Q: What does HSE give for a rhenium atom occupying a gallium lattice site (Re_{Ga}) in indium gallium zinc oxide in P2/m, no. 10 (chemically ordered cations, lowest-energy relaxed structure in each charge state) (remark: not checked against measurements)?
A: The relaxation volume (charge +4, Fermi level at the valence band top) is 24.0 Å³, the relaxation volume (charge +4, Fermi level at the conduction band bottom) is 38.7 Å³, the slope of the formation energy with tensile biaxial strain in the (001) plane (charge +4, Fermi level at the valence band top) is 78 meV/% and the slope of the formation energy with tensile strain under uniaxial stress along [100] (charge +4, Fermi level at the valence band top) is -19 meV/%.

Task: estimate the r²SCAN result for a boron atom occupying an aluminum lattice site (B_{Al}) in w-aluminium nitride (lowest-energy configuration for each charge state) (remark: not checked against measurements).
Answer: relaxation volume (charge 0) -10.0 Å³, slope of the formation energy with tensile biaxial strain in the (001) plane (charge 0) 205 meV/% and slope of the formation energy with tensile strain under uniaxial stress along [100] (charge 0) 73 meV/%

Q: What does DD-r2SCAN give for the nitrogen–arsenic complex (N_{Si}–As_{Si}) in elemental silicon-I (lowest-energy configuration for each charge state)?
A: The relaxation volume (charge 0) is -18.6 Å³, the slope of the formation energy with tensile biaxial strain in the (001) plane (charge 0) is 146 meV/%, the slope of the formation energy with tensile strain under uniaxial stress along [110] (charge 0, minimum over orientations) is -17 meV/% and the slope of the formation energy with tensile strain under uniaxial stress along [110] (charge 0, maximum over orientations) is 153 meV/%.

Q: What does RPBE give for the vacancy–tin complex (Va_{Ti}–Sn_{Ti}) in rock-salt titanium(III) nitride (most stable configuration on the diffusion path) (remark: a rival form or path lies close; not checked against measurements)?
A: The relaxation volume is 4.1 Å³.

Q: What does r²SCAN give for the vacancy–chlorine complex (Va_{O}–Cl_{O}) in baddeleyite (zirconium(IV) oxide) (lowest-energy configuration for each charge state) (remark: not checked against measurements)?
A: The relaxation volume (charge +1, Fermi level at the valence band top) is 12.3 Å³, the relaxation volume (charge +1, Fermi level at the conduction band bottom) is 12.5 Å³, the slope of the formation energy with tensile biaxial strain in the (001) plane (charge +1, Fermi level at the valence band top) is -39 meV/% and the slope of the formation energy with tensile strain under uniaxial stress along [100] (charge +1, Fermi level at the valence band top) is -79 meV/%.

Q: What does r²SCAN give for Cr on In's site in bixbyite In2O3 in Ia-3 (in its lowest form at each charge) (remark: not checked against measurements)?
A: The relaxation volume (charge +1, Fermi level at the valence band top) is -9.9 Å³ and the relaxation volume (charge +1, Fermi level at the conduction band bottom) is -4.5 Å³.

Q: What does r²SCAN give for a vacant oxygen site (Va_{O}) in ferroelectric orthorhombic hafnium(IV) oxide (lowest-energy configuration for each charge state) (remark: not checked against measurements)?
A: The relaxation volume (charge 0) is -2.1 Å³, the slope of the formation energy with tensile biaxial strain in the (001) plane (charge 0) is 11 meV/% and the slope of the formation energy with tensile strain under uniaxial stress along [100] (charge 0) is 7 meV/%.

Q: What does HSEsol give for the vacancy–fluorine complex (Va_{Mg}–F_{O}) in magnesium monoxide in Fm-3m, no. 225 (lowest-energy configuration for each charge state) (remark: not checked against measurements)?
A: The relaxation volume (charge +1, Fermi level at the valence band top) is 2.1 Å³ and the relaxation volume (charge +1, Fermi level at the conduction band bottom) is 12.2 Å³.

Q: What does RPBE give for substitutional silicon (Si_{Cu}) in fcc copper (remark: the same calculation in PBEsol missed its lab check)?
A: The relaxation volume is 0.3 Å³, the slope of the formation energy with tensile biaxial strain in the (111) plane is -3 meV/% and the slope of the formation energy with tensile strain under uniaxial stress along [100] is 0 meV/%.

Q: What does GGA-PBEsol give for an iridium atom occupying an aluminum lattice site (Ir_{Al}) in θ-copper dialuminide in I4/mcm, no. 140 (remark: not checked against measurements)?
A: The relaxation volume is -5.6 Å³, the slope of the formation energy with tensile biaxial strain in the (001) plane is -31 meV/% and the slope of the formation energy with tensile strain under uniaxial stress along [100] is -10 meV/%.

Task: estimate the r²SCAN result for the oxygen–magnesium complex (O_{N}–Mg_{Si}) in β-trisilicon tetranitride in P63/m, no. 176 (lowest-energy configuration for each charge state) (remark: not checked against measurements).
Answer: relaxation volume (charge 0) 7.8 Å³

Q: What does GGA-PBEsol give for the palladium interstitial (Pd_{i}) in 4H-carborundum (most stable configuration on the diffusion path) (remark: a rival form or path lies close; not checked against measurements)?
A: The relaxation volume (charge 0) is 19.5 Å³.

Task: estimate the r²SCAN result for H_{i} diffusion in dipalladium silicide in P-62m, no. 189 (highest saddle point along the three-dimensional migration path, H adjacent to 2 Pd and 1 Si) (remark: rough, from a coarse k-mesh).
Answer: relaxation volume 5.7 Å³

Q: What does r²SCAN give for the nitrogen interstitial (N_{i}) in titanium in P63/mmc, no. 194 (ground-state configuration, N adjacent to 6 Ti) (remark: rough, from a coarse k-mesh)?
A: The relaxation volume is 4.9 Å³.

Q: What does r²SCAN give for off-center N on Si's site in CaSi2 in R-3m (the 6c Si site whose nearest neighbor is Si at 2.43 Å) (remark: a host atom left its site as it relaxed)?
A: The relaxation volume (192-site supercell) is -9.6 Å³, the distance from the defect atom to the nearest Si atom is 1.87 Å, the displacement of the N defect atom from the center of its site is 0.80 Å and the Bader charge of the N defect atom is -2.18 e.

Task: estimate the r²SCAN result for Cl on O's site next to a vacancy of O in α-Al2O3 in R-3c (in its lowest form at each charge) (remark: the pair may not be bound; not checked against measurements).
Answer: relaxation volume (charge +2, Fermi level at the valence band top) 13.7 Å³ and relaxation volume (charge +2, Fermi level at the conduction band bottom) 29.6 Å³